Calculated properties

We ran RPA@r2SCAN on Rh<sub>2</sub>HfAsP (P3m1, no. 156) (superlattice with a 1 + 1 repeat) and found that its E<sub>form</sub> is -0.75 eV/atom. When GaIr<sub>2</sub>Ge (P2<sub>1</sub>/c, no. 14) (superlattice with a 2 + 2 repeat) is calculated with DFT (r2SCAN), the avg. distance from Ga to its 10 NNs is 2.706 Å and the avg. distance from Ge to its 10 NNs is 2.699 Å. We ran DFT-PBEsol on Ru<sub>2</sub>Hf<sub>2</sub>SiGe (P-6m2, no. 187) (superlattice with a 1 + 1 repeat) and found that its DOS within ~0.4 eV of E<sub>F</sub> is 0.665 states/eV per atom, its G<sub>H</sub> is 58.36 GPa, its polycrystalline Young's modulus (Hill) is 159.2 GPa, its C11 is 321.1 GPa, its C12 is 239.9 GPa and its C13 is 96.22 GPa. When Sr2BiBr (R-3m) is calculated with mBEEF, the calculated E<sub>gap</sub> is 1.24 eV. When B19 IrW (Pmma, no. 51) is calculated with DFT (r2SCAN), the DOS within ~0.4 eV of E<sub>F</sub> is 0.612 states/eV per atom. We ran DFT-PBEsol on L12 PtNi3 (Pm-3m) and found that its lattice parameter a is 3.600 Å, its mass density is 13.21 g/cm3, its mean nearest-neighbour distance is 2.545 Å and its avg. distance from Pt to its 12 NNs is 2.545 Å. As measured, PtNi3 (Pm-3m) has a = 3.67 Å (cP4). When D019 Ir<sub>3</sub>Mo is calculated with DFT (r2SCAN), the DOS within ~0.4 eV of E<sub>F</sub> is 0.617 states/eV per atom. When Au<sub>2</sub>Cs<sub>2</sub>TeSe (C2/m, no. 12) (superlattice with a 2 + 2 repeat) is calculated with DFT (r2SCAN), the average volume per atom is 40.1 Å3/atom.